Simulation summary

Formula, Space group, Case, Theory, Remark, Result
gaseous Si(SiH3)F3, -, name: trifluoro(silyl)silane, r2SCAN-D4//ωB97X-D3(BJ), not checked against measurements; the ion is at best metastable, EA (adiabatic) 0.14 eV; vertical electron detachment energy of the anion 1.55 eV
diamond cubic Si, -, "pair made of H at an interstitial site and C at an interstitial site, charge 0, spin 1/2, about C1 symmetry, nucleus: Si with 1 C at 1.91 Å and 3 Si at 2.32 to 2.44 Å, 2.77 Å from the atom with the most spin", DD-PBE0 on HSE06 geometries, -, Voronoi atomic spin population ρ 0.022 electrons
"iPrOH adsorbed on hydroxylated α-Al2O3(0001), with 15.3 bridging OH per nm²", -, "coverage 0.73 per nm², intact", rev-vdW-DF2//r2SCAN+rVV10, not checked against measurements, "adsorption energy, defined as E(adsorbate/surface) − E(surface) − E(free adsorbate) -0.77 eV"
gaseous CH2FCH2F, -, "name: 1,2-difluoroethane", binary-encounter-Bethe (BEB) theory on Hartree-Fock orbitals with an ωB97M-V threshold, not checked against measurements, total electron-impact ionization cross section Q_ion(200 eV) 5.75 Å²; total electron-impact ionization cross section Q_ion(500 eV) 3.68 Å²; total electron-impact ionization cross section Q_ion(1000 eV) 2.31 Å²
gaseous Ga(SiH3), -, name: (silyl)gallium, binary-encounter-Bethe (BEB) theory on Hartree-Fock orbitals with an ωB97M-V threshold, not checked against measurements, peak electron-impact total ionization cross section (TICS) 8.66 Å²; electron energy E_max at peak ionization cross section 55 eV
AlN, "P63mc, #186", "ordered alloy with Y substituting for 1 of 6 Al atoms, wurtzite structure, neutral Al5YN6 cell of symmetry P31m, in tension along [0001], other stresses relaxed", DFT-r2SCAN, -, lateral strain in the [2-1-10] direction at 1% elongation -0.2 %; lateral strain in the [2-1-10] direction at 2.5% elongation -0.5 %; lateral strain in the [2-1-10] direction at 5% elongation -1.0 %; lateral strain in the [2-1-10] direction at 7.5% elongation -1.4 %; lateral strain in the [2-1-10] direction at 10% elongation -1.7 %; lateral strain in the [2-1-10] direction at 12.5% elongation -2.0 %
"Lu/Ta co-substituted Pca2₁ HfO2 (Lu on 6.25% of cation sites, Ta on 6.25% of cation sites)", -, "stress-free, one quasi-random Hf28Lu2Ta2O64 cell, uniform polarization reversal with oxygen crossing the cation planes, through Pbcm", HSE06 on r2SCAN+rVV10 geometries, not checked against measurements, polarization switching barrier 193.4 meV per formula unit
YAuAl, Pnma, "r2SCAN structure, axes b < a < c", PBEsol + Boltzmann transport with a constant mean free path, the same calculation in r2SCAN missed its lab check; so anisotropic that a polycrystal's value can lie far from the mean, apparent Hall density at T = 295 K based on the magnitude of the average RH 4.17 ×10²² cm⁻³; Hall mobility μH at 295 K per nanometer of mean free path 0.822 cm2/V·s
"clean (2×1)-reconstructed Si0.5Ge0.5(001) under −2.0% epitaxial strain, matched to Si", -, "reaction Ge (adatom) + Si (top layer) → Ge (top layer) + Si (adatom) (an adatom's exchange into the top layer), 2.36 nm² cell", r2SCAN+rVV10, one random arrangement of the alloy, zero-point correction to the activation barrier -0.02 eV; ΔZPE of reaction -0.01 eV
"GeO2(110) (rutile, fluorinated, 5.6 terminal F nm⁻² + 5.6 bridging F nm⁻²)", -, -, PBEsol ΔSCF on r2SCAN+rVV10 geometries, "its lab check passed, but had no case like this", "EB(O 1s) (interior site ~6 Å deep, E_vac = 0, calibrated to one experimental line) 539.19 eV"
Ag at the Σ9 (111)/(-1-15)[1-10] asymmetric tilt grain boundary in fcc Cu, -, "substituting for Cu 3.4 Å from the boundary plane, one solute atom per 1.00 nm²", DFT-r2SCAN, this method missed its lab check, "ΔE_seg (bulk Cu substitutional reference, negative = exothermic segregation) -0.20 eV"
otherwise H-covered diamond(111), -, "reaction CH3* → CH2* + H* (decomposition of an adsorbed fragment; the group's H moves to a surface C atom that is two bonds from its site) at two neighbouring top atoms (C-CH3 and bare C), 0.88 nm² cell", HSE06-D3(BJ)//r2SCAN+rVV10 with a ωB97M-V cluster correction, r2SCAN+rVV10 missed its lab check on barriers, activation energy 1.35 eV; reverse activation energy 1.36 eV
an isolated pair of neutral Rb and Ba atoms, -, lowest electronic state found, scalar-relativistic r2SCAN, -, energy separation of the two lowest-lying electronic configurations found at an internuclear distance of 0.35 Å 0.58 eV; energy separation of the two lowest-lying electronic configurations found at an internuclear distance of 0.4 Å 0.67 eV; energy separation of the two lowest-lying electronic configurations found at an internuclear distance of 0.5 Å 0.09 eV; energy separation of the two lowest-lying electronic configurations found at an internuclear distance of 0.7 Å 0.28 eV; energy separation of the two lowest-lying electronic configurations found at an internuclear distance of 1 Å 0.78 eV; energy separation of the two lowest-lying electronic configurations found at an internuclear distance of 1.1 Å 0.49 eV
L12 ZnPt3, -, r2SCAN structure, DFT-PBEsol, -, G/A (ballistic) across (001) 1.09 ×10¹⁵ S/m²; G/A (ballistic) across (110) 1.10 ×10¹⁵ S/m²; G/A (ballistic) across (111) 1.11 ×10¹⁵ S/m²
h-BN, -, "pair made of H at an interstitial site and H at an interstitial site, at the measured lattice, charge -1, spin 1/2, about C2h symmetry", DD-PBE0 on HSE06 geometries, this charge is never the stable one, combined contribution of all boron atoms to the net spin magnetisation 0.38 electrons; combined contribution of all hydrogen atoms to the net spin magnetisation 0.41 electrons; combined contribution of all nitrogen atoms to the net spin magnetisation 0.21 electrons
cleavage of the W(CO)2–PH3 bond in gas-phase W(CO)2(PH3), -, -, B2GP-PLYP-D3(BJ)//ωB97X-D3(BJ), not checked against measurements, 0 K bond dissociation energy 2.31 eV